First-principles data

Task: estimate the r2SCAN result for Re deposited on amorphous SiO2 (remark: a learned potential made the glass).
Answer: effective work function 4.22 eV, work function of the parted electrode 4.46 eV and unrelaxed work of separation 1.18 J/m²

Q: What does r²SCAN+rVV10 with HSE06 band edges give for a film of SiGe(110) [F-43m] on PdSe2(001) [Pbca]?
A: The valence offset (film less substrate) is -0.210 eV.

Task: estimate the r²SCAN+rVV10 with HSE06 band edges result for Fm-3m KBr(100) on F-43m GaN(110).
Answer: valence offset (film less substrate) -1.53 eV and conduction offset (film less substrate) 0.983 eV

Task: estimate the r²SCAN+rVV10 result for Fm-3m RbI(110) on Immm Sr2PdO3(001).
Answer: work of separation 0.295 J/m², shortest distance across 2.83 Å and interface dipole 0.303 eV

Task: estimate the r²SCAN+rVV10 result for Ta3CN2 [P-62m].
Answer: volume 10.9 Å³/atom

Task: estimate the r²SCAN+rVV10 result for CoSi(111) [P2_13] on top of AlN(0001)A [P6_3mc] (remark: this method failed a lab check: work of separation).
Answer: work of separation 4.25 J/m²

Task: estimate the r2SCAN result for a film of Os on InGaAs2(001).
Answer: interface energy 1.83 J/m²

Task: estimate the r²SCAN+rVV10 result for R-3c Al2O3(0001) on P-3m1 CaMg2Sb2(0001).
Answer: work of separation 2.36 J/m², shortest distance across 2.21 Å and interface dipole -1.28 eV

Q: What does r²SCAN with hybrid band edges give for amorphous Si0.7B0.3O1.85 on GaN (remark: a learned potential made the glass)?
A: The hole barrier is 2.83 eV.

Q: What does r²SCAN+rVV10 with HSE06 band edges give for ZrS2 on WSe2?
A: The electron barrier from the lower sheet into the upper is -1.42 eV.

Q: What does r²SCAN+rVV10 give for ScPd3(100) [Pm-3m] on top of SrZn2P2(10-11) [P-3m1] (remark: this method failed a lab check: work of separation)?
A: The work of separation is 1.77 J/m².

Q: What does HSE06+SOC give for the Ge/Ge0.84375Si0.15625 heterojunction on Si0.25Ge0.75(001)?
A: The electron barrier from the first layer into the second is 0.0333 eV, the hole barrier from the first layer into the second is 0.162 eV, the calculated first layer's gap is 0.704 eV and the calculated second layer's gap is 0.899 eV.

Q: What does r²SCAN+rVV10 give for W(110)/HfO2(001) (tetragonal zirconia structure) (remark: this method failed a lab check: a work of adhesion's change between two substrates)?
A: The work of separation is 2.15 J/m², the work of adhesion (at most twice the metal's surface energy) is 2.15 J/m² and the contact angle is 117 degrees.

Task: estimate the HSE06+SOC result for the InAs/In0.125Al0.375Ga0.5As0.1875Sb0.8125 heterojunction on InP(001).
Answer: electron barrier from the first layer into the second 1.14 eV, hole barrier from the first layer into the second -0.448 eV, calculated first layer's gap 0.319 eV and calculated second layer's gap 1.01 eV

Task: estimate the r²SCAN+rVV10 result for NaBr(110) [Fm-3m] on top of AgGaS2(101) [I-42d], lattice match 2.
Answer: work of separation 0.497 J/m², shortest distance across 2.55 Å and interface dipole -1.45 eV

Q: What does r²SCAN+rVV10 with HSE06 band edges give for Fm-3m SrO(100) on Fm-3m LaN(100)?
A: The valence offset (film less substrate) is -2.49 eV and the conduction offset (film less substrate) is 1.64 eV.

Task: estimate the r²SCAN+rVV10 with HSE06 band edges result for Cr2AlC(0001) [P6_3/mmc] on a ZnS(111)A [F-43m] substrate (remark: this method failed a lab check: a barrier's change between two metals on one substrate).
Answer: electron barrier 0.763 eV and hole barrier 2.64 eV

Task: estimate the r²SCAN+rVV10 result for Rh(001)/SnO2(100) (rutile type) (remark: this method failed a lab check: a work of adhesion's change between two substrates).
Answer: work of separation 2.22 J/m², work of adhesion (at most twice the metal's surface energy) 2.22 J/m² and contact angle 106 degrees

Q: What does r²SCAN+rVV10 give for Pd3S(001) [Cmcm] on top of MgB7(011) [Imma] (remark: this method failed a lab check: work of separation)?
A: The work of separation is 2.70 J/m².

Task: estimate the r²SCAN+rVV10 with HSE06 band edges result for a film of Al2O3(01-12) [R-3c] on HgCdTe2(100) [P-4m2] [zincblende (110)].
Answer: valence offset (film less substrate) -3.11 eV and conduction offset (film less substrate) 4.65 eV

Task: estimate the r²SCAN+rVV10 result for P-3m1 Ta2C(01-11) on F-43m BP(110) (remark: this method failed a lab check: work of separation).
Answer: work of separation 2.49 J/m²

Task: estimate the r2SCAN result for BaThN2 [P63/mmc].
Answer: energy given off on taking up solid Mg 0.16 eV per Mg atom and mass that the first step takes up as Mg 6.1 %

Task: estimate the r²SCAN+rVV10 with HSE06 band edges result for P-3m1 La2O3(01-11) on I41/amd LuPO4(100), fit 2.
Answer: valence offset (film less substrate) 1.62 eV and conduction offset (film less substrate) -1.40 eV

Task: estimate the HSE06+SOC result for the InP0.8125As0.1875/In0.375Al0.625As0.75P0.25 heterojunction on InP(001).
Answer: electron barrier from the first layer into the second 0.587 eV, hole barrier from the first layer into the second -0.00210 eV, calculated first layer's gap 1.17 eV and calculated second layer's gap 1.75 eV

Task: estimate the r²SCAN+rVV10 result for Cu(100) [Fm-3m] on top of YAlO3(001) [Pnma], lattice match 4 (remark: this method failed a lab check: work of separation).
Answer: work of separation 1.29 J/m²

Q: What does r²SCAN+rVV10 give for Ag3Sn(001) [Pmmn] on top of MgSb2O6(001) [P4_2/mnm], lattice match 2?
A: The shortest distance across is 2.01 Å and the interface dipole is -1.33 eV.

Q: What does r²SCAN+rVV10 with HSE06 band edges give for SrMg(100) [Pm-3m] on a CaO(100) [Fm-3m] substrate (remark: this method failed a lab check: a barrier's change between two metals on one substrate)?
A: The electron barrier is 1.41 eV and the hole barrier is 3.90 eV.

Task: estimate the r²SCAN+rVV10 with HSE06 band edges result for La(111) [Fm-3m] on a CaF2(111) [Fm-3m] substrate, lattice match 2 (remark: this method failed a lab check: a barrier's change between two metals on one substrate).
Answer: electron barrier 1.75 eV and hole barrier 7.75 eV

Task: estimate the r²SCAN+rVV10 with HSE06 band edges result for a film of ZnSe(111)A [F-43m] on AgScSe2(10-10) [P-3m1], lattice match 2.
Answer: valence offset (film less substrate) -0.822 eV and conduction offset (film less substrate) 0.169 eV

Q: What does r²SCAN+rVV10 give for Nb(110)/ZrO2(100) (polar orthorhombic hafnia structure) (remark: this method failed a lab check: a work of adhesion's change between two substrates)?
A: The work of separation is 2.41 J/m², the work of adhesion (at most twice the metal's surface energy) is 2.41 J/m² and the contact angle is 91.5 degrees.

Q: What does r2SCAN give for ZnS [Pbam]?
A: The formation energy is -0.95 eV/atom.
Experimentally, ZnS (zincblende, F-43m) has a formation enthalpy of -206 kJ/mol (298.15 K).

Q: What does r²SCAN+rVV10 give for Co2Y3Te2 [P-3m1] (remark: the magnetic order is undecided)?
A: The magnetic moment is 0.37 μB/atom.